First-principles data

When missing O atom with 2 H atoms added, near the boundary of monoclinic HfO$_{2}$(001) on amorphous SiO$_{2}$ (at a depth of 1.5 Å in monoclinic HfO$_{2}$ from interface 1) is calculated with TASK (remark: one site in one model; the passivant doesn't stay bonded at the defect; includes a wider rearrangement of the stack; its depth differs with its charge; the same calculation in HSE06 missed its lab check), the E$_{t}$ − E$_{V}$ (+4/+2, m-HfO$_{2}$) is 1.84 eV.